First-principles data

Crystal & Symmetry & Case & Theory & Result & experimental value \\
\hline
LiFe2VO6 & R3 & - & r²SCAN+U & maximum on-site magnetic moment 3.91 Bohr magnetons; magnetization 0.00 T; ferromagnetic stabilization energy relative to the lowest competing magnetic order -173 meV per magnetic atom & - \\
orthorhombic perovskite AlScO₃ & - & - & DFT-HSE06 & computed minimum direct band gap 6.74 eV & - \\
intermetallic Th₂Co₉Ni₈ & R3̄m & - & DFT-r2SCAN & total magnetic moment per atom 0.93 μ_B/atom & - \\
barium tin sulfide BaSnS₂ & P2₁/c & start: r²SCAN & G0W0@r²SCAN & minimum direct band gap Eg (G0W0 on r2SCAN) 2.94 eV; direct QP gap minus fundamental QP gap (G_0W_0 from r2SCAN) 0.14 eV & band gap 2.4 eV (monoclinic) \\
strontium lanthanum iron oxide Sr₂La₂Fe₄O₁₁ & Amm2 & - & PBE+U & V/N 13.0 Å³ per atom & - \\
lanthanum cobalt oxide LaCoO₃ & P1̄ & - & DFT-r2SCAN & magnetization 0.41 T & LaCoO3 (phase not stated): saturation moment per atom 0.14 μB (epitaxial film under tensile strain) \\
lithium tantalum nitride LiTaN₂ & I4₁/amd & - & r²SCAN+rVV10 & V/N 10.0 Å³ per atom & - \\
Sb₃AsTe₃ & R3m & - & r²SCAN+rVV10 & volumetric mass density 6.45 g cm⁻³; atomisation energy per atom 2.78 eV per atom & - \\